DFT results

Formula	Space group	Case	Theory	Remark	Result
reaction between surface-bound RhF6 and Al that leaves RhF5 and AlF adsorbed on a RhAl(110) surface terminated by both aluminum and rhodium	-	-	RPBE//rev-vdW-DF2	this method puts whole depositions too far uphill	energy of reaction with all species adsorbed separately -4.83 eV
CoSi2	Fm-3m	interstitial S	PBEsol + defect scattering theory	not checked against measurements	residual resistivity increase per at.% of defects, dilute limit 7.24 μΩ cm per at.%
antipolar orthorhombic Hf0.5Zr0.5O2 (Pbca) with 12.5 cat.% Gd, 6.25 cat.% Ce and charge-compensating oxygen vacancies (3.12% of O sites)	-	zero external stress, random alloy modelled by one Hf13Zr13Gd4Ce2O62 SQS	r²SCAN+rVV10	the antipolar phase is strongly distorted	ECN of Ce 7.5; mean bond length of cerium atoms 2.320 Å; ECN of O 3.4; mean bond length of oxygen atoms 2.162 Å
a-SiO2 (1 OH per 6 Si, Si36O75H6 supercell)	-	one H2 molecule	transition-state theory on rev-vdW-DF2 on r²SCAN+rVV10 geometries	not checked against measurements; the glass is a bond-switching model; uncertain by an order of magnitude or more; a real film may be far more permeable	common logarithm of the infinite-dilution permeability in mol m⁻¹ s⁻¹ Pa⁻¹ at T = 25 °C (median of 5 supercells) -21.4; common logarithm of the infinite-dilution permeability in mol m⁻¹ s⁻¹ Pa⁻¹ at T = 200 °C (median of 5 supercells) -18.4; common logarithm of the infinite-dilution permeability in mol m⁻¹ s⁻¹ Pa⁻¹ at T = 400 °C (median of 5 supercells) -16.9
electron-induced breakup of a free As(OH) molecule into atomic arsenic, the OH⁺ cation and 2 outgoing electrons	-	-	CCSD(T)//ωB97X-D3(BJ)	not checked against measurements	thermodynamic energy threshold E_thr at 0 K 16.05 eV
surface decomposition of OSiO* to SiO* + O* on the Al termination of Al3Ta(110)	-	-	rev-vdW-DF2	this method missed its lab check; the surface itself rearranges; only an estimate, as no saddle converged; the top lies below the separated reactants or products	activation energy from the adsorbed reactant 0.48 eV
wurtzite-type AlN with calcium substituted on 16.7% and titanium on 16.7% of the cation sites	-	(0001) film, ε_xx = ε_yy = +2%, single SQS cell (Al32Ca8Ti8N48)	r²SCAN+rVV10	-	volumetric mass density 3.258 g/cm3; effective polar phonon frequency (⊥ c) 554 cm-1; effective frequency of polar phonons polarized along c 487 cm-1
adsorbate-free Ru (0001) facet	-	As atom (bonded to 3 Ru of the surface) of reacted AsH3 (split into As (on Ru) and 3 × H (on Ru)), adsorbate coverage of 0.99 per nm²	r²SCAN+rVV10	other products may be lower	minimum adsorbate–substrate bond length d(As–Ru) 2.42 Å; maximum As–Ru bond distance to the substrate 2.43 Å; perpendicular height above the outermost heavy atom of the adsorbate-free substrate 1.9 Å